Calculations on an O atom (bonded to Ru; one of 3 alike) of intact adsorbed RuO4 on surface-fluorinated monoclinic HfO2(001) bearing 7.6 bridging fluorine atoms per square nanometer (at a coverage of 0.95/nm²) with HSE06 ΔSCF on r²SCAN+rVV10 geometries (remark: its lab check passed, but had no case like this; one of several forms of this termination; the surface is metastable, as it has a lower form; less sure, as electrons probably drifted into a level that the hole pulls down) yield a binding energy E_b of the oxygen 1s level with respect to the vacuum level of the surface without adsorbates (calibrated to one measured line) of 538.46 eV and an O 1s CLS relative to the substrate component of 1.98 eV.
With ωB97M-V//r²SCAN+rVV10 with a CCSD(T) cluster correction, we obtain for the reaction O-H* + O-GeCl3* → (O)2GeCl2* + HCl (later ligand exchange; following O-H* + GeCl4 → O-GeCl3* + HCl; the grafted Ge is bonded to one O of the surface) on amorphous SiO2 surface with an OH density of 4.1 nm⁻² (slab model with a 1.45 nm² lateral cell) (remark: r2SCAN+rVV10 missed its lab check on barriers; a higher saddle may lie on the way; one patch of a glass that a learned potential made) a barrier height of 1.45 eV and an E_a,rev (from adsorbed products) of 1.09 eV.
Calculations on the reaction S(g) → S(surface) on clean Nb(110) surface after uptake of 6.5 S atoms/nm² (periodic surface cell, 0.92 nm² in area) with rev-vdW-DF2//r²SCAN+rVV10 (remark: r2SCAN+rVV10 missed its lab check) yield an average reaction energy from zero to this coverage of -6.32 eV.
With HSE06 on r²SCAN geometries, we obtain for an O atom (bonded to 2 In and 1 Ga; 3.70 Å from the defect) at interstitial H (charge -1; as H on metal; nearest metals In at 1.8 Å, Zn at 2.4 Å, Zn at 2.5 Å, In at 2.8 Å and Zn at 3.0 Å) in amorphous In-Ga-Zn oxide (In:Ga:Zn = 2:1:3) (remark: such values missed their lab check; a learned potential made the glass; usually not the lowest form at this charge; the sign means little, as η is near 1) a ¹⁷O quadrupolar coupling constant C_Q of 5.34 MHz.
With rev-vdW-DF2, we obtain for the band of the antisymmetric C-H stretch of CH3 bonded to O (2 modes per cell) at the reacting site after the step MeOH → OMe* + H* (MeOH dissociates at a bond to H) on ruthenium(0001) carrying a quarter monolayer of oxygen in hcp hollows, (2×2) (computational cell 1.0 nm² in area) (remark: such values missed their lab check in r2SCAN+rVV10; the product may have lower forms) an intensity-weighted band center in the harmonic approximation of 3018 cm⁻¹.
Calculations on a single indium adatom at the B-type step edge, with its triangular microfacet, on aluminum (111) with transition-state theory on r²SCAN+rVV10 (remark: this method missed its lab check on barriers) yield a hop frequency per pathway along the bottom of the step at 25 °C of 1.6e+07 s⁻¹, a hop frequency per pathway along the bottom of the step at 100 °C of 1.6e+08 s⁻¹, a hop frequency per pathway along the bottom of the step at 250 °C of 2.2e+09 s⁻¹ and a hop frequency per pathway along the bottom of the step at 400 °C of 9.6e+09 s⁻¹.
With HSE, we obtain for Mn_i in Ge (germanium) (at the measured lattice, charge +2, spin 5/2, about Td symmetry, nucleus: Mn with 10 Ge at 2.57 to 2.88 Å, part of the defect and with the most spin) a N↑ − N↓ in the atom's Voronoi cell of 4.384 electrons, a s-projected spin magnetization within the atom's PAW sphere of 0.032 electrons, a p-orbital spin population in the atom's PAW sphere of 0.030 electrons and a d contribution to the site's PAW-sphere spin magnetisation of 4.168 electrons.
With r²SCAN, we obtain for ZnO (zinc(II) oxide) (P6_3mc) (hexagonal wurtzite, stretched by the same strain along both axes in (11-20), thickness unconstrained) an elastic strain energy per atom under a biaxial strain of 15% of 333.8 meV atom⁻¹ and an elastic strain energy per atom under a biaxial strain of 16% of 362.7 meV atom⁻¹.
With rev-vdW-DF2, we obtain for the transition state for diffusion of B into the Si/Ti-terminated Ti5Si3(0001) surface (2.1 B atoms/nm², between its most stable site up to 2.15 Å deep and that 2.15 to 4.3 Å deep) a maximum relaxation distance of any host atom of 0.25 angstrom and a host-lattice strain energy of 0.65 eV.
Calculations on C_O–Mg_Zr in monoclinic zirconium oxide (P2_1/c) (charge 0, spin 1, on the O site with 3 Zr at a mean 2.09 Å, about C1 symmetry, nucleus: O with 1 C at 1.32 Å, 1 Mg at 2.16 Å and 2 Zr at 2.21 to 2.75 Å, 1.32 Å from the atom with the most spin) with HSE yield an oxygen-17 hyperfine interaction tensor eigenvalue closest to zero of 11.4 MHz, a ¹⁷O HFC principal value A_ii (second largest in magnitude) of -21.0 MHz, a ¹⁷O HFC principal value A_ii (greatest in magnitude) of -30.9 MHz and a core spin-polarisation contribution to A_iso(¹⁷O) of 19.6 MHz.
Calculations on the transition state in the aqueous oxidation of the Si-Si bond of Si(SiH3)F2-SiH3 (a cluster model of silicon) by H2O2 (no further explicit waters, etchant at 1 mol/L, one-step oxidation; at this point: 2 Si-O bonds form, Si-Si breaks, O-O breaks and H transfer) with B3LYP-D4/C-PCM (remark: a closed shell was kept, though an open one is lower) yield a Si–Si_LG distance (LG: leaving group) of 2.484 angstrom, an absolute value of the imaginary frequency of 501 cm⁻¹, an internuclear distance of the nascent Si–O bond of 1.854 angstrom and a ∠(forming bond, bond to LG) of 73 °.
Calculations on Mn_Si in sinoite (disilicon dinitride oxide) (total spin moment of 4 μB in the -1 charge state and 5 μB in the -2 charge state) with DD-r²SCAN yield a (-/2-) charge transition level above the VBM of 4.37 eV and a (-/2-) charge transition level below the CBM of 3.67 eV.
Calculations on a C atom (in C8H13Pt; bonded to H and 2 C, and to Si of the surface) of reacted Pt(MeCp)Me3 (split into C8H13Pt (on Ge and Si) and CH3 (on Si)) on (100)-oriented Si0.5Ge0.5 with a bare surface (tilted dimers, p(2×2) superstructure) (at a coverage of 0.82/nm²) with r²SCAN+rVV10 (remark: one random arrangement of the alloy; other products may be lower) yield a C–H bond length of 1.09 angstrom, a shortest C-C bond distance of 1.45 angstrom, a largest bond length d(C–C) of 1.50 angstrom, a d(C–Si_surf) of 2.03 angstrom and a z − z(top heavy atom of the adsorbate-free surface) of 1.0 angstrom.
Calculations on Si_O in ZnInGaO4 (IGZO) (R3m) (ordered supercell, O site with 1 Zn + 3 In neighbours, charge state +4, Si relaxed off-site (interstitial–vacancy-like), free-carrier scattering excluded, direction-averaged) with r²SCAN + T-matrix and Boltzmann transport (remark: this method missed its lab check on dopants that give free carriers; the defect's scattering is probably a little low; the real, disordered material conducts heat much less well; rough, as an atom is too loosely held to be harmonic) yield a n_defect for a 10% reduction in κ_L at room temperature of 5e+18 cm^-3 and a n_defect for a 50% reduction in κ_L at room temperature of 8.4e+19 cm^-3.
Calculations on a Zn atom (bonded to 4 O; 3.48 Å from the defect) at an O vacancy holding one H (charge -1; as H on metal; the missing O was bonded to 4 Zn; nearest metals Zn at 1.6 Å, Zn at 1.6 Å, Zn at 1.8 Å, Zn at 2.1 Å and Zn at 3.3 Å) in a-InZnO (In:Zn = 1:2) with LAK on r²SCAN geometries (remark: such values missed their lab check; a learned potential made the glass; it may ionize in a larger cell; metals trap two of the electrons, and in HSE06 such forms are almost never as stable as charge +1; the sign means little, as η is near 1) yield a QCC C_Q for Zn-67 of 17.8 MHz.
Calculations on Ga replacing Si near the interface of SiO2 on the polar GaN surfaces (interface 2, GaN (000-1) (N face)/amorphous SiO2, d = 5.7 Å into the SiO2, site bonded to 4 O atoms) with TASK (remark: one site in one model; the same calculation in HSE06 missed its lab check) yield an energy of the 0/-1 transition level relative to the valence-band edge of GaN of 0.05 eV.